DFT results

Sc impurity in the Σ17 (410)/[001] symmetrical tilt grain boundary of fcc Cu, one solute per 0.79 nm² of boundary area
functional: r2SCAN meta-GGA
remark: this method missed its lab check
segregation energy at the most stable site, relative to a substitutional site in bulk Cu (negative = favorable segregation): -1.51 eV